Calculated properties

Nb4Mn [I4/m], +3% biaxial strain in the (001) plane / HISS / lowest zone-centre optic mode frequency (negative when imaginary) 151.4 cm-1
rhombohedral tantalum monoxide [R-3m], external pressure of 4 GPa / SCAN / D(E) averaged from about 0.2 eV below to about 0.2 eV above EF 0.392 states/eV per atom / average Fermi velocity 8.350 10⁵ m/s
Zr2RuSi2 [P4/mbm] / PET-OMat-S (machine-learned potential) / C44 112.4 GPa / isotropic Poisson ratio (VRH) 0.257 / polycrystalline longitudinal elastic wave velocity vl 6.627 km s⁻¹ / transverse acoustic velocity vT in polycrystalline form 3.789 km s⁻¹ / ΘD (elastic) 489.4 K
V5Al [Cmmm] / r2SCAN+D3(BJ)-ATM / formation energy per atom -0.13 eV/atom